Calculated properties

| Formula | Symmetry | Theory | First-shell Ru bond distance (max.) [Å] |
|---|---|---|---|
| B1 Dy1 P1 Ru2 | Cmcm | PBEsol | 1.921 |